Calculated properties

| Formula | Symmetry | Case | Functional | Remark | Ionisation energy [eV] |
|---|---|---|---|---|---|
| KO$_{3}$Cl | - | thin (010)-oriented layer, about 11 Å thick | HSE06 | - | 7.84 |
| (11-20) ordered ZnS$_{0.5}$Se$_{0.5}$ surface | P3m1, No. 156 | 3.9 Å film | PBE | - | 6.16 |
| AlB2N3 | I-4m2 | (100) surface, 8.1 Å film | r2SCAN | - | 5.56 |
| (0 1 0) YTlBr$_{4}$ surface | Cmmm, No. 65 | 5.2 Å film | PBE | - | 6.30 |
| ordered MoSe$_{0.5}$S$_{1.5}$ | - | nanosheet | rSCAN | doubtful | 5.78 |
| HfZrS4 | C2/m | sheet, 3 layers | rev-vdW-DF2 | - | 6.56 |
| GaAlN2 | Pmn21 | (100) surface, 9.5 Å film | PBEsol+D3 | - | 5.93 |
| (11-20) PbCdSeTe surface | R3m, No. 160 | 4.3 Å film | PBE | - | 5.01 |
| 1T-Sc$_{2}$CCl$_{2}$ | P-3m1, No. 164 | nanosheet, 2 layers | r²SCAN+rVV10 | - | 6.15 |
| BN | - | N-site C in a sheet, 11.1% C | HSE06@PBE | - | 6.10 |
| (0001) beta-Si$_{3}$N$_{4}$ surface | P6$_{3}$/m, No. 176 | 5.9 Å film | PBE0@PBE | - | 7.44 |
| ZnF2 | - | (001) film, about 8 Å thick, with Mg for the outermost Zn | HSE06@PBE | - | 9.15 |